Simulation summary

1. tetragonal CuLi₂AsS₄ [I-42m], O incorporated on the S sublattice, sublattice concentration 1/20: vdW-DF2 (remark: doubtful: it includes the strain energy of another functional's geometry) substitution energy -1.85 eV
2. Ag4Hg3Sn2Se9 [P1], In substituting for Hg (site 1 of 3), 1 in 6: vdW-DF-C09 (remark: doubtful: it includes the strain energy of another functional's geometry) substitution energy -0.67 eV
3. ZnMoO4 [P2/c], Ti substituting for Zn, 1 in 4: HSE06 hybrid DFT substitution energy -3.58 eV
4. Rb2NbBr2I4 [C2/m], Te substituting for I (3-fold site), 1 in 16: r²SCAN+SOC (remark: doubtful: it includes the strain energy of another functional's geometry) substitution energy 0.70 eV
5. RhClI₂, Te incorporated on the I sublattice in a sheet, sublattice concentration 1/16: N12 (remark: doubtful: it includes the strain energy of another functional's geometry) substitution energy 0.51 eV
6. tetragonal NiRb₂F₅ [P4/mmm], Cs incorporated on the Rb sublattice, sublattice concentration 1/8: r2SCAN meta-GGA substitution energy 0.06 eV
7. monoclinic Pb₃SSeTe [C2/m], F incorporated on the S sublattice, sublattice concentration 1/6: r2SCAN meta-GGA (remark: doubtful) substitution energy -1.61 eV
8. D024 Pt₃Ti [P6₃/mmc], Pd incorporated on the Pt sublattice (site 1 of 2), sublattice concentration 1/24: GGA-PBEsol substitution energy 0.14 eV
9. monoclinic Al₃B₂P₄As [Cm], Si incorporated on the Al sublattice (next to 1 As and 3 P), sublattice concentration 1/21: r2SCAN meta-GGA (remark: doubtful) substitution energy 1.57 eV
10. tetragonal FeRuLaSi₂ [I-4m2], Y incorporated on the La sublattice, sublattice concentration 1/5: SevenNet-0 (machine-learned potential) substitution energy -0.14 eV
11. Pt2In3 [P-3m1], Mo substituting for In (6-fold site), 1 in 18: GGA-PBEsol substitution energy 2.55 eV
12. WCr4Ga [F-43m], Cd substituting for Ga, 1 in 4: DFT-LDA (remark: doubtful: it includes the strain energy of another functional's geometry) substitution energy 1.23 eV
13. monoclinic Y₂Si₂O₇ [P2₁/m], La incorporated on the Y sublattice, sublattice concentration 1/8: PET-OMat-S (machine-learned potential) substitution energy 0.24 eV
14. CeH₂P₂O₆, La incorporated on the Ce sublattice in a sheet, sublattice concentration 1/4: r2SCAN meta-GGA substitution energy 2.20 eV
15. tetragonal Al₂PSb [I-42d], Sn incorporated on the Sb sublattice, sublattice concentration 1/16: HSE06 hybrid DFT substitution energy 1.82 eV
16. cubic RhIrHfSc [F-43m], Ru incorporated on the Rh sublattice, sublattice concentration 1/8: r2SCAN meta-GGA substitution energy 0.33 eV
17. trigonal V₂Nb₃HfN₆ [P3m1], Ti incorporated on the Hf sublattice, sublattice concentration 1/4: r²SCAN+SOC (remark: doubtful: it includes the strain energy of another functional's geometry) substitution energy -0.48 eV
18. V3Al [Pm-3n], As substituting for Al, 1 in 8: HSE06 hybrid DFT (remark: doubtful: the cells may be in different spin or electronic states, so their differences needn't come from the stated change) substitution energy -1.76 eV
19. orthorhombic Tl₄Br₃At [Cmmm], Pb incorporated on the Tl sublattice (next to 2 At and 4 Br), sublattice concentration 1/16: r2SCAN meta-GGA substitution energy 1.41 eV
20. monoclinic Ga₆PAs₅ [Pm], Bi incorporated on the As sublattice (site 3 of 5), sublattice concentration 1/10: HSE06 hybrid DFT (remark: doubtful: it includes the strain energy of another functional's geometry) substitution energy 1.44 eV
21. monoclinic Al₄CuCo₂Ru [C2/m], Ni incorporated on the Co sublattice, sublattice concentration 1/8: PET-OMat-S (machine-learned potential) substitution energy -0.05 eV
22. trigonal SnSrGe [P3m1], In incorporated on the Sn sublattice, sublattice concentration 1/9: PET-OMat-S (machine-learned potential) substitution energy 0.19 eV
23. cubic In₃Np [Pm-3m], Zr incorporated on the Np sublattice, sublattice concentration 1/8: r2SCAN meta-GGA (remark: doubtful) substitution energy -1.45 eV
24. 3C-GaP, Re incorporated on the Ga sublattice, sublattice concentration 1/16: r2SCAN meta-GGA substitution energy 2.41 eV
25. Hf3Zr2N5 [I4/mmm], B substituting for N (next to 1 Hf and 5 Zr), 1 in 25: r²SCAN+D3(BJ) (remark: doubtful: it includes the strain energy of another functional's geometry) substitution energy 2.36 eV
26. CuInSiTe4 [I-4], Mn substituting for Cu, 1 in 5: GGA-PBEsol (remark: doubtful) substitution energy 1.02 eV
27. triclinic Ga₃In₄As₃Sb₄ [P1], Te incorporated on the As sublattice (next to 4 In), sublattice concentration 1/6: PET-MAD-S 1.6 (machine-learned potential) substitution energy -0.07 eV
28. Ba2ZnNAs [P21/m], Al substituting for Zn, 1 in 8: r²SCAN+D3(BJ) (remark: doubtful: it includes the strain energy of another functional's geometry) substitution energy -0.27 eV
29. cubic Al₄ZrHf [F-43m], Nb incorporated on the Zr sublattice, sublattice concentration 1/4: SevenNet-l3i5 (machine-learned potential) substitution energy 0.67 eV
30. monoclinic Hg₄CdTe₅ [Cm], In incorporated on the Hg sublattice (site 2 of 2), sublattice concentration 1/12: r2SCAN meta-GGA (remark: doubtful) substitution energy -0.12 eV
31. rhombohedral graphite (C) [R-3m], Ge substituting for C, 1 in 50: optB88-vdW (remark: doubtful: it includes the strain energy of another functional's geometry) substitution energy 5.54 eV
32. FeZn2Al6 [P31m], Cd substituting for Zn, 1 in 12: HSE06 hybrid DFT substitution energy 0.59 eV